CaSnAs2O8 (C2/m), neutral O vacancy (site 3 of 3), 48-atom cell by HISS → computed widest gap near the Fermi level 4.590 eV, computed gap between filled and empty levels 4.590 eV
AgGa2S3I (P1), neutral S vacancy (next to 3 Ga), 35-atom cell by HSE06 → computed widest gap near the Fermi level 1.602 eV, computed gap between filled and empty levels 1.602 eV
Y<sub>2</sub>CN<sub>2</sub>O<sub>2</sub> (P-3m1) by B3LYP → computed widest gap near the Fermi level 5.490 eV, computed gap between filled and empty levels 5.490 eV
Cs<sub>6</sub>Fe<sub>2</sub>O<sub>5</sub> (Cm), substitutional potassium impurity at the cesium site (K<sub>Cs</sub>) (18-fold site), 1 of 12 replaced by HISS → computed widest gap near the Fermi level 3.338 eV, computed gap between filled and empty levels 3.338 eV, net spin moment of the cell 0.000 μB, largest spin moment on one atom 3.401 μB